Simulation summary

According to PBEsol+SOC, Sc_Y in Y2Cu6Al (#164) (site fraction 1/6) has a mean density of states in a window of roughly ±0.4 eV centred on E_F of 0.517 states/eV per atom.
According to r2SCAN meta-GGA, Va_Ti^0 in Cr2TiHf2N5 (#166) (periodic cell with 40 atoms) has a mean density of states in a window of roughly ±0.4 eV centred on E_F of 0.255 states/eV per atom, a spin polarisation of the electronic states near the Fermi level of -7.46 % and a max. atomic spin moment m_s of 2.506 μ_B.